Computed values

BSe, sheet, two layers, turned 180°, Se over B by HSE06+D3 → calculated smallest direct gap 4.001 eV, binding energy of the two layers 0.217 J/m²
PbZnSeTe, sheet by LDA (VWN) → calculated smallest direct gap 1.226 eV
InGaSSe2, sheet, two layers, turned 180°, Se over In by HSE06+D3(BJ) (remark: doubtful: the run may have ended in a false, metastable or unconverged electronic or spin state) → calculated smallest direct gap 0.323 eV
NiO₂, two-dimensional structure by TASK → calculated smallest direct gap 1.988 eV
In2SeS, sheet, two layers, turned 180°, S over Se by HSE06@PBE → calculated smallest direct gap 2.077 eV
GeP, two-dimensional structure, parallel-stacked bilayer, P on top of Ge by DFT (r2SCAN) → calculated smallest direct gap 2.030 eV
GaAlSeS, two-dimensional structure, bilayer, 180° twist, Se on top of Se by rVV10 → calculated smallest direct gap 1.645 eV
NbS₂H, two-dimensional structure, parallel-stacked bilayer, S on top of H by r2SCAN+rVV10 → calculated smallest direct gap 2.552 eV
GaTeSiAs, sheet, two layers, parallel, Te over Si by HSE06+D3 → calculated smallest direct gap 1.515 eV, binding energy of the two layers 0.209 J/m²
Ca₂In₂S₅, two-dimensional structure by HSE06+D3 → calculated smallest direct gap 1.964 eV
LuOBr, two-dimensional structure, parallel-stacked bilayer, Br on top of O by HISS+SOC → calculated smallest direct gap 5.547 eV
Pb₂Bi₂S₅, two-dimensional structure, parallel-stacked bilayer, S on top of Bi by sX-LDA → calculated smallest direct gap 1.047 eV